The (010) surface of Sc3AsTe in P21/m (7.9 Å film) was studied in HSE06 hybrid DFT, where its computed electronic band gap equals 0.00 eV.
Within DFT (PBEsol), Hf6CN5(010) surface in Cmmm (slab thickness = 6.8 Å) (remark: doubtful) is found to have a N(E) within ~0.2 eV of E_F of 0.211 states/eV per atom.
Within r2SCAN+D3(BJ)-ATM, TiPd3Zn2(101) surface in P4/mmm (slab thickness = 11.0 Å) is found to have a vacuum work function of 4.23 eV.
Within MACE-MPA-0 (machine-learned potential), the (100) surface of TaRuCo2 in I4/mmm (3.7 Å film) is found to have a surface energy per unit area of 2.44 J/m2.
Within rev-vdW-DF2, Nb6CN2(10-10) surface in P-31m (slab thickness = 4.6 Å) is found to have a N(E) within ~0.2 eV of E_F of 0.710 states/eV per atom.
The (010) surface of MgNiSi in Pnma (5.9 Å film) was studied in HSE12s (remark: doubtful: it includes the strain energy of another functional's geometry), where its surface energy per unit area equals 1.46 J/m2.
An antimony dopant on a germanium site (SbGe) (site 5 of 5) in GeC (germanium carbide) in P3m1 (doped with 20% antimony) was studied in MS2, where its computed widest gap in the density of states around E_F equals 0.720 eV and its computed energy gap between occupied and unoccupied states equals 0.720 eV.
Within MS1, SnSi6C2Ge5 in P1 is found to have a N(E) within ~0.4 eV of E_F of 0.082 states/eV per atom.
Within r2SCAN meta-GGA, ordered CaMg0.5Hg1.5O3 in C2/m is found to have a polycrystalline longitudinal sound velocity of 4.006 km s⁻¹, a speed of sound (shear waves, polycrystal) of 1.715 km s⁻¹ and a Debye temperature from elastic constants of 229.8 K.
Within r2SCAN meta-GGA, ordered TiAuAl0.75In0.25 in Imm2 is found to have an incompressibility of 139 GPa.
The (001) surface of SrHN in Cmcm (13.6 Å film) was studied in MACE-MPA-0 (machine-learned potential), where its surface energy per unit area equals 0.15 J/m2.
A sheet of CrSCl in P3m1 (1 layer) was studied in GW (G₀W₀@r2SCAN), where its computed electronic band gap equals 3.62 eV.
An antimony dopant on a germanium site (SbGe) (site 1 of 2) in CdSnGe2O7 in Imma (site fraction 1/8) was studied in HSE06 hybrid DFT, where its computed widest gap in the density of states around E_F equals 2.106 eV and its computed energy gap between occupied and unoccupied states equals 0.000 eV.
Y4In2O in P2_1/m was studied in SevenNet-l3i5 (machine-learned potential), where its heat of formation equals -1.14 eV/atom.
The (101) surface of Nb3Pd2 in I4/mmm (11.0 Å film) was studied in optB88-vdW, where its vacuum work function equals 4.46 eV.
A cadmium dopant on a gold site (CdAu) in YAuAl in Pnma (site fraction 1/8) was studied in r2SCAN meta-GGA, where its substitutional energy equals 1.45 eV.